According to HSE06 on r2SCAN+rVV10 geometries, a 4-layer GaS stack with AbbA BccB AbbA BaaB stacking (stacking listed bottom to top, anions in uppercase) (remark: not checked against measurements) has a difference in mean electrostatic potential at the atomic sites (layer 2 minus layer 1, counted from the bottom) of 0.2 mV, a difference in mean electrostatic potential at the atomic sites (layer 3 minus layer 2, counted from the bottom) of 7.6 mV and a difference in mean electrostatic potential at the atomic sites (layer 4 minus layer 3, counted from the bottom) of -7.3 mV.
At the optB86b-vdW level, a 6-layer stack of WS2 in AbA CaC AbA BcB AbA BcB stacking (sites lettered from the bottom, anions in capitals) (remark: not checked against measurements) shows a difference in mean electrostatic potential at the atomic sites (layer 2 minus layer 1, counted from the bottom) of 64.0 mV, a difference in mean electrostatic potential at the atomic sites (layer 3 minus layer 2, counted from the bottom) of -57.2 mV, a difference in mean electrostatic potential at the atomic sites (layer 4 minus layer 3, counted from the bottom) of -56.9 mV, a difference in mean electrostatic potential at the atomic sites (layer 5 minus layer 4, counted from the bottom) of 56.3 mV and a difference in mean electrostatic potential at the atomic sites (layer 6 minus layer 5, counted from the bottom) of -63.9 mV.
According to HSE06 on r2SCAN+rVV10 geometries, 5-layer MoSe2 in AbA BcB CaC BcB AbA stacking (stacking listed bottom to top, anions in uppercase) (remark: not checked against measurements) has a difference in mean electrostatic potential at the atomic sites (layer 2 minus layer 1, counted from the bottom) of -38.9 mV, a difference in mean electrostatic potential at the atomic sites (layer 3 minus layer 2, counted from the bottom) of -46.3 mV, a difference in mean electrostatic potential at the atomic sites (layer 4 minus layer 3, counted from the bottom) of 46.3 mV and a difference in mean electrostatic potential at the atomic sites (layer 5 minus layer 4, counted from the bottom) of 38.9 mV.
At the HSE06 on r2SCAN+rVV10 geometries level, a 6-layer stack of BN in Ab Bc Ca Bc Ab Bc stacking (stacking listed bottom to top, anions in uppercase) (remark: not checked against measurements) shows a difference in mean electrostatic potential at the atomic sites (layer 2 minus layer 1, counted from the bottom) of 134.6 mV, a difference in mean electrostatic potential at the atomic sites (layer 3 minus layer 2, counted from the bottom) of 115.7 mV, a difference in mean electrostatic potential at the atomic sites (layer 4 minus layer 3, counted from the bottom) of -115.0 mV, a difference in mean electrostatic potential at the atomic sites (layer 5 minus layer 4, counted from the bottom) of -116.8 mV and a difference in mean electrostatic potential at the atomic sites (layer 6 minus layer 5, counted from the bottom) of 87.6 mV.